Computed values

GGA-PBEsol run on trigonal CdZn2S3 in P3m1, trigonal finished: calculated energy band gap = 1.4 eV
GGA-PBEsol run on PbGeAs2, sheet (remark: doubtful) finished: electron affinity = 4.0 eV